First-principles data

HfRu(110) [Pm-3m]/titanium trialuminide (101) [I4/mmm] junction; r²SCAN+rVV10; ideal work of separation: 3.90 J/m²; shortest distance across the interface: 2.43 Å; ΔΦ (HfRu relative to TiAl3): -0.0184 eV